{"compound": "C7H6N4S", "space_group": "P-1", "system": "at 1.5 GPa", "method": "optB88-vdW", "calculated energy band gap [eV]": 1.88}
{"compound": "beta-O", "space_group": "R-3m", "system": "-1% biaxial strain in the (0001) plane", "method": "HSEsol", "calculated energy band gap [eV]": 4.15}